First-principles data

At the PBE0-D3(BJ)//ωB97X-D3(BJ) level, the gas-phase dissociative ionization e⁻ + CoMe(CO) → Co(CO)⁺ + CH3 + 2 e⁻ (remark: not checked against measurements) shows a thermochemical threshold energy at 0 K of 9.59 eV.
According to B2GP-PLYP-D3(BJ)//ωB97X-D3(BJ), the dipolar dissociation (DD) channel e⁻ + TaH5 → H⁻ + [TaH4]⁺ + e⁻ (gas phase) (remark: not checked against measurements) has a thermochemical threshold energy at 0 K of 9.93 eV.